Compound & Symmetry & Case & Theory & Remark & Ionization potential (IP) [eV] \\
\hline
Ba$_2$Ni$_3$O$_8$ & C2/m & (110) surface, top layer O, then O and Ba, from the bulk band edges & r²SCAN+U & - & 4.13 \\
La$_3$InO$_6$ & Cmc2$_1$ & (010) surface, top layer 2 O, then O and In, from the bulk band edges & HSE & - & 6.90 \\
La$_2$MgO$_4$ & Cmce & (111) surface, top layer Mg$_2$O$_2$, then O, from the bulk band edges & r²SCAN & - & 5.30 \\
SrV(AsO$_4$)$_2$ & C2/m & (001) surface, top layer a half layer of Sr, then O, from the bulk band edges & HSE & - & 5.75 \\
CaBiCuSe$_3$ & P2$_1$/m & (100) surface, top layer Cu, then Se, from the bulk band edges & r²SCAN+rVV10 & - & 4.55 \\
Sm2Ta2O7Cl2 & C2/m & (001) surface, ending in half a plane of O over Cl, from the bulk band edges & r²SCAN & 4f levels left out & 8.86 \\
PbAlO(BO$_3$) & Pnma & (100) surface, top layer O (out of 3 O), then B, 2 O (out of 3 O) and O, from the bulk band edges & r²SCAN & - & 7.17 \\
orthorhombic perovskite scandium chromite & - & (100) surface, top layer 2 O, then ScO, from the bulk band edges & HSE & - & 6.46 \\
β-cobalt tetraborate & - & (001) surface, top layer a half layer of O, then a half layer of B, a half layer of O and CoB$_2$O$_3$, from the bulk band edges & HSE & - & 7.50 \\
orthorhombic inverse perovskite Sr$_3$SiO & - & (100) surface, top layer 2 Sr, then Si, from the bulk band edges & HSE & - & 1.75 \\
Ba$_7$Pd(BO$_3$)$_6$ & R$\bar{3}$ & (10$\bar{1}$1) surface, top layer B, then O, from the bulk band edges & r²SCAN & - & 5.71 \\
ordered ZnGe$_{0.5}$Si$_{0.5}$N$_2$ & P2$_1$ & (100) surface, top layer ZnGeN, then N, from the bulk band edges & HSE & - & 6.75 \\
Ba$_6$As$_2$PN & P2$_1$/c & (011) surface, top layer a half layer of Ba, then BaAs, from the bulk band edges & HSE & - & 2.42 \\
Zn$_3$BeS$_4$ & I$\bar{4}$2m & (110) surface, top layer S, then 2 Zn, from the bulk band edges & HSE & - & 6.77 \\
K$_2$NaMnO$_4$ & Fddd & (111) surface, top layer O, then K and MnO, from the bulk band edges & HSE & - & 5.84 \\
rubidium hypophosphite (RbH$_2$PO$_2$) & Pnma & (100) surface, top layer H, then RbPO$_2$, from the bulk band edges & r²SCAN & - & 6.12 \\
Sr$_4$Ti$_3$IrO$_{12}$ & P4/m & (001) surface, top layer Sr$_2$O$_2$, then TiIrO$_4$, from the bulk band edges & r²SCAN & - & 2.73 \\
CaNiCoF$_6$ & P4$_2$nm & (001) surface, top layer 2 F, then Ni, from the bulk band edges & HSE & - & 7.20 \\
LaErS$_3$ & P2$_1$/m & (100) surface, top layer S, then Er (out of ErS), S (out of ErS) and LaS, from the bulk band edges & r²SCAN & 4f levels left out & 5.51 \\
CoMn(PO$_4$)$_2$ & P2$_1$/m & (10$\bar{1}$) surface, top layer 2 O, then O, from the bulk band edges & r²SCAN+U & - & 7.98 \\
BaAl$_4$S$_7$ & Pmn2$_1$ & (010) surface, top layer Ba (out of BaS$_3$), then 3 S (out of BaS$_3$) and 2 Al, from the bulk band edges & r²SCAN & - & 4.49 \\
ordered AgGa$_{0.5}$Al$_{0.5}$S$_2$ & I$\bar{4}$ & (110) surface, top layer S, then AgGa, from the bulk band edges & r²SCAN & - & 6.23 \\
KBi2CuS4 & Cmc21 & (130) surface, ending in Cu over K, from the bulk band edges & r²SCAN & - & 4.27 \\
rossite CaV$_2$O$_6$·4H$_2$O & - & (010) surface, top layer H, then O (out of OH), H (out of OH), H and O, from the bulk band edges & r²SCAN & - & 6.79 \\